DFT results

r2SCAN+rVV10 run on OS2Sb2 (space group P4/nmm), (110)-oriented surface (remark: perhaps lowered by a distortion) finished: E_surf = 0.27 J m⁻²
r²SCAN run on Ta6Cu8Be15 (space group Fm-3m), (211) surface finished: E_surf = 2.88 J m⁻²
r²SCAN run on AgGa6Zn6 (space group Immm), (010)-oriented surface (remark: perhaps lowered by a distortion) finished: E_surf = 0.39 J m⁻²
r2SCAN+rVV10 run on Al2S2Se (space group I41md), (110)-oriented surface finished: E_surf = 0.66 J m⁻²
r2SCAN+U run on GaI8Nb (space group Cmcm), (100)-oriented surface finished: E_surf = 0.04 J m⁻²
r²SCAN run on Ga2Rh2Sr (space group Fddd), (111)-oriented surface finished: E_surf = 1.09 J m⁻²
r2SCAN+rVV10 run on wurtzite-stannite CdCu2GeS4 (space group Pmn21), (110)-oriented surface finished: E_surf = 0.48 J m⁻²
r²SCAN run on Ag2InPr (space group Fm-3m), (110)-oriented surface finished: E_surf = 1.06 J m⁻²
r²SCAN run on L12 NbRu3 (space group Pm-3m), (221)-oriented surface finished: E_surf = 2.68 J m⁻²
r2SCAN+rVV10 run on Pd2Sr3 (space group R-3), (0001)-oriented surface finished: E_surf = 0.69 J m⁻²
r²SCAN run on Ti3W13 (space group R-3m), (10-17)-oriented surface finished: E_surf = 3.51 J m⁻²
r²SCAN run on AgAlCdTe3 (space group C222), (011)-oriented surface finished: E_surf = 0.30 J m⁻²
r²SCAN run on GaO4Ta (space group Pnc2), (110)-oriented surface finished: E_surf = 1.40 J m⁻²
r2SCAN+rVV10 run on Br4Li2Sr (space group Pnma), (101)-oriented surface finished: E_surf = 0.31 J m⁻²
r²SCAN run on AsCd2Ge2P3 (space group C2), (310)-oriented surface (remark: may be polar) finished: E_surf = 0.77 J m⁻²
r2SCAN+rVV10 run on Ca3NSb (space group Pm-3m), (100)-oriented surface (remark: may be polar) finished: E_surf = 1.16 J m⁻²
r²SCAN run on double perovskite Ba2LuO6Sb, (311)-oriented surface (remark: may be polar) finished: E_surf = 1.53 J m⁻²
r²SCAN run on Ca2VN3 (space group C2/c), (001) surface finished: E_surf = 1.20 J m⁻²
r²SCAN run on Sr5Ag2O8 (space group Immm), (001) surface finished: E_surf = 0.73 J m⁻²
r²SCAN run on Fe2TeO6 (space group P42/mnm), (100) surface finished: E_surf = 1.12 J m⁻²
r²SCAN run on CLa3S2 (space group Fddd), (103)-oriented surface finished: E_surf = 0.64 J m⁻²
r²SCAN run on Ta5W4 (space group I4/mmm), (110)-oriented surface finished: E_surf = 2.98 J m⁻²
r²SCAN run on Mg3Ir2In2 (space group R-3m), (0001) surface finished: E_surf = 1.11 J m⁻²
r²SCAN run on ScW2 (space group Fd-3m), (210) surface finished: E_surf = 2.69 J m⁻²
r²SCAN run on CdTe2Zn (space group I-42d), (103)-oriented surface finished: E_surf = 0.42 J m⁻²
r2SCAN+rVV10 run on BSSe2Tl3 (space group P21/m), (11-1)-oriented surface finished: E_surf = 0.28 J m⁻²
r²SCAN run on GeIn2MgN4 (space group I-42m), (112)-oriented surface (remark: may be polar) finished: E_surf = 2.14 J m⁻²
r2SCAN+rVV10 run on AlCuMg2Se4 (space group Pmn21), (110)-oriented surface finished: E_surf = 0.50 J m⁻²
r2SCAN+rVV10 run on Bi8Se3 (space group R-3m), (0001)-oriented surface finished: E_surf = 0.26 J m⁻²
r²SCAN run on Bi3Ca4 (space group I-43d), (310)-oriented surface finished: E_surf = 0.59 J m⁻²
r²SCAN run on Na2O11Sb4 (space group R-3c), (11-23)-oriented surface (remark: may be polar) finished: E_surf = 1.27 J m⁻²
r²SCAN run on Sc4Se3S (space group Cmmm), (010) surface finished: E_surf = 0.54 J m⁻²